rutile TiO2 [P42/mnm, #136], titanium-site platinum (PtTi), charge state 0
functional: DFT (r2SCAN)
remark: such values missed their lab check, which had only other elements
initial-state E_B(defective) − E_B(pristine) for Ti 2p, averaged over 2 atoms 3.0 Å from the defect center: -0.05 eV
initial-state E_B(defective) − E_B(pristine) for Ti 2p, averaged over 2 atoms 3.6 Å from the defect center: -0.07 eV